| Compound | Space group | Method | Remark | Conduction-band effective mass [m0] |
|---|---|---|---|---|
| HgP₂ | Cm, monoclinic | r²SCAN+SOC | doubtful | 0.26 |